Calculated properties

Mg2Zn3SeS4 (space group Cm) / r²SCAN / bulk modulus B 68 GPa
V12O29 (space group Pm, #6) / r2SCAN+U / bulk modulus B 72 GPa
antiperovskite Mg3AsN (space group Pm-3m) / r2SCAN+rVV10 / bulk modulus B 97 GPa
A15 Ti3Hg (space group Pm-3n) / r²SCAN / bulk modulus B 122 GPa
SrCaYBiO6 (space group P-1, #2) / r²SCAN / bulk modulus B 132 GPa
ordered Mg0.125Cd0.875O (space group P3m1, #156) / r²SCAN / bulk modulus B 106 GPa
Rh4ZnSi2 (space group I4/mmm) / r²SCAN / bulk modulus B 226 GPa
ZrTe4 (space group P4/mcc, #124) / r2SCAN+rVV10 / bulk modulus B 31 GPa
HoGaO3 (space group Pnma) / r2SCAN+rVV10 / bulk modulus B 212 GPa
Fe2CoAl (space group Immm, #71) / r²SCAN / bulk modulus B 158 GPa
YAlGe (space group Cmcm, #63) / r²SCAN / bulk modulus B 88 GPa
Tb2OCl3 (space group C2/m, #12) / r2SCAN+rVV10 / bulk modulus B 45 GPa
YGa2 (space group P6/mmm, #191) / r²SCAN / bulk modulus B 82 GPa
ErFe6Al6 (space group Immm, #71) / r²SCAN / bulk modulus B 120 GPa
TiGeO4 (space group P-42_1m, #113) / r²SCAN / bulk modulus B 243 GPa
LaAg2Zn3 (space group P6/mmm, #191) / r²SCAN / bulk modulus B 85 GPa
CsMgAlF6 (space group Imma) / r2SCAN+rVV10 / bulk modulus B 71 GPa
rutile-type ZrO2 (space group P42/mnm) / r²SCAN / bulk modulus B 213 GPa [observed: ZrO2 (ZrO2 type, 7-coordinated, P21/c): bulk modulus = 210 GPa]
AgBS2 (space group I-42d, #122) / r²SCAN / bulk modulus B 99 GPa
Ca4As2O9 (space group P-3c1, #165) / r²SCAN / bulk modulus B 122 GPa
InSb3Se6 (space group P2_1/m, #11) / r2SCAN+rVV10 / bulk modulus B 27 GPa
Zr6PdZn (space group I4/mmm, #139) / r²SCAN / bulk modulus B 108 GPa
Hf2Se (space group Pnnm, #58) / r²SCAN / bulk modulus B 133 GPa
Ti6CSe2 (space group C2/m, #12) / r²SCAN / bulk modulus B 147 GPa